Computed values

| compound | case | method | remark | bond length d(O-O) [Å] | highest local vibrational mode frequency of the defect (harmonic, frozen host) [cm-1] | mean q_Bader of that O [e] |
|---|---|---|---|---|---|---|
| interstitial O in amorphous In-Zn-O with an In/Zn atomic ratio of 1/3 | charge 0, as a peroxide ion, with O bonded to Zn at 1.94 Å, Zn at 2.09 Å, In at 2.42 Å, and O bonded to Zn at 2.01 Å, In at 2.16 Å, Zn at 2.50 Å | r²SCAN | a learned potential made the glass | 1.489 | 851 | -0.71 |
| O at an interstitial site in low-density amorphous InGaZnO4, ρ = 5.24 g cm⁻³ | charge 0, as a peroxide ion, with O bonded to Ga at 1.89 Å, Zn at 2.11 Å, and O bonded to Ga at 1.93 Å, Zn at 2.18 Å | r²SCAN | a learned potential made the glass | 1.483 | 886 | -0.71 |
| interstitial molecular O2 in amorphous In-Ga-Zn-O with In:Ga:Zn of 2:1:1 | charge 0, as a triplet O2 molecule, with O bonded to Zn at 2.43 Å, and O bonded to no metal | r²SCAN | a learned potential made the glass | 1.211 | 1547 | -0.05 |
| self-trapped holes (a peroxide at charge +2) in amorphous In-Zn oxide (In:Zn = 1:5) | charge +2, as a peroxide ion, with O bonded to Zn at 2.02 Å, Zn at 2.04 Å, Zn at 2.50 Å, and O bonded to Zn at 1.95 Å, In at 2.22 Å | r²SCAN | a learned potential made the glass; the holes would rather be in the valence band | 1.493 | 849 | -0.69 |
| interstitial O in amorphous In-Zn oxide (In:Zn = 5:1) | charge 0, as a peroxide ion, with O bonded to In at 2.31 Å, In at 2.36 Å, In at 2.42 Å, and O bonded to Zn at 2.06 Å, In at 2.20 Å, In at 2.39 Å | r²SCAN | a learned potential made the glass | 1.481 | 860 | -0.71 |
| interstitial molecular O2 in amorphous In-Ga-Zn-O with In:Ga:Zn of 10:1:1 | charge -1, as a superoxide ion, with O bonded to In at 2.24 Å, In at 2.33 Å, and O bonded to In at 2.41 Å | r²SCAN | a learned potential made the glass | 1.331 | 1135 | -0.42 |
| interstitial O in amorphous In-Ga oxide (In:Ga = 1:1) | charge 0, as a peroxide ion, with O bonded to Ga at 1.91 Å, In at 2.34 Å, and O bonded to In at 2.13 Å, In at 2.28 Å | r²SCAN | a learned potential made the glass | 1.488 | 871 | -0.71 |
| interstitial molecular O2 in amorphous In-Ga-Zn-O with In:Ga:Zn of 4:2:3 | charge -2, as a peroxide ion, with O bonded to Zn at 1.98 Å, Zn at 2.09 Å, and O bonded to Zn at 1.98 Å, Zn at 2.16 Å | r²SCAN | a learned potential made the glass; in a larger cell the conduction band may take its electrons | 1.484 | 849 | -0.71 |
| interstitial molecular O2 in amorphous In-Ga-Zn-O with In:Ga:Zn of 3:1:1 | charge -2, as a peroxide ion, with O bonded to In at 2.21 Å, In at 2.30 Å, and O bonded to In at 2.17 Å, In at 2.28 Å | r²SCAN | a learned potential made the glass; in a larger cell the conduction band may take its electrons | 1.491 | 863 | -0.70 |
| self-trapped-hole peroxide center with net charge +2 in amorphous Ga-Zn mixed oxide ([Ga]:[Zn] = 1:2) | charge +2, as a peroxide ion, with O bonded to Zn at 1.98 Å, Zn at 2.10 Å, and O bonded to Ga at 1.95 Å, Zn at 2.14 Å, Zn at 2.26 Å | r²SCAN | a learned potential made the glass; the holes would rather be in the valence band | 1.500 | 812 | -0.70 |
| interstitial O in amorphous In-Ga-Zn oxide (In:Ga:Zn = 1:3:2) | charge 0, as a peroxide ion, with O bonded to Zn at 2.06 Å, In at 2.16 Å, Zn at 2.17 Å, and O bonded to Zn at 1.94 Å, Zn at 1.99 Å | r²SCAN | a learned potential made the glass | 1.505 | 869 | -0.71 |
| an interstitial O2 molecule in amorphous In-Ga oxide (In:Ga = 3:1) | charge 0, as a triplet O2 molecule, with O bonded to In at 2.64 Å, and O bonded to no metal | r²SCAN | a learned potential made the glass | 1.221 | 1447 | -0.10 |
| an interstitial O2 molecule in amorphous In-Ga-Zn oxide (In:Ga:Zn = 3:2:1) | charge 0, as a triplet O2 molecule, with O bonded to no metal, and O bonded to In at 2.39 Å | r²SCAN | a learned potential made the glass | 1.226 | 1444 | -0.11 |
| interstitial molecular O2 in amorphous In-Ga-Zn-O with In:Ga:Zn of 4:1:1 | charge 0, as a triplet O2 molecule, with O bonded to no metal, and O bonded to no metal | r²SCAN | a learned potential made the glass | 1.211 | 1539 | -0.07 |
| O_i defect in amorphous In-Ga-Zn oxide, cation ratio In:Ga:Zn = 1:4:1 | charge 0, as a peroxide ion, with O bonded to In at 2.17 Å, In at 2.23 Å, and O bonded to Ga at 1.93 Å, Ga at 2.02 Å | r²SCAN | a learned potential made the glass | 1.470 | 903 | -0.71 |
| interstitial molecular O2 in amorphous In-Ga-Zn-O with In:Ga:Zn of 2:1:3 | charge -1, as a superoxide ion, with O bonded to Zn at 2.17 Å, In at 2.35 Å, and O bonded to Zn at 2.12 Å, Zn at 2.13 Å | r²SCAN | a learned potential made the glass | 1.332 | 1096 | -0.43 |
| interstitial molecular O2 in amorphous In-Ga-Zn-O with In:Ga:Zn of 5:1:3 | charge -2, as a peroxide ion, with O bonded to In at 2.21 Å, In at 2.48 Å, and O bonded to Zn at 2.12 Å, Zn at 2.12 Å, In at 2.37 Å | r²SCAN | a learned potential made the glass | 1.482 | 852 | -0.71 |
| (O2)_i in a-In2O3 | charge -2, as a peroxide ion, with O bonded to In at 2.11 Å, In at 2.18 Å, In at 2.29 Å, and O bonded to In at 2.18 Å | r²SCAN | a learned potential made the glass; in a larger cell the conduction band may take its electrons | 1.468 | 888 | -0.71 |
| O_i defect in amorphous In-Ga-Zn oxide, cation ratio In:Ga:Zn = 2:1:2 | charge 0, as a peroxide ion, with O bonded to Zn at 2.00 Å, In at 2.14 Å, and O bonded to Zn at 1.93 Å, In at 2.27 Å | r²SCAN | a learned potential made the glass | 1.479 | 886 | -0.70 |
| interstitial molecular O2 in amorphous In-Ga-Zn-O with In:Ga:Zn of 3:1:2 | charge -1, as a superoxide ion, with O bonded to Zn at 1.94 Å, and O bonded to Zn at 2.03 Å, Zn at 2.14 Å | r²SCAN | a learned potential made the glass | 1.337 | 1106 | -0.43 |
| an interstitial O2 molecule in amorphous Ga-Zn oxide (Ga:Zn = 1:5) | charge -2, as a peroxide ion, with O bonded to Zn at 2.00 Å, Zn at 2.01 Å, and O bonded to Zn at 2.03 Å, Zn at 2.04 Å, Zn at 2.18 Å | r²SCAN | a learned potential made the glass | 1.488 | 853 | -0.70 |
| interstitial O2 molecule in a-InZnO with In:Zn = 2:1 | charge 0, as a triplet O2 molecule, with O bonded to Zn at 2.20 Å, and O bonded to Zn at 2.22 Å | r²SCAN | a learned potential made the glass | 1.233 | 1360 | -0.14 |
| an interstitial O2 molecule in amorphous In-Zn oxide (In:Zn = 1:1) | charge 0, as a triplet O2 molecule, with O bonded to no metal, and O bonded to no metal | r²SCAN | a learned potential made the glass | 1.215 | 1497 | -0.09 |
| interstitial O2 molecule in a-InGaO with In:Ga = 1:5 | charge 0, as a triplet O2 molecule, with O bonded to no metal, and O bonded to no metal | r²SCAN | a learned potential made the glass | 1.212 | 1540 | -0.07 |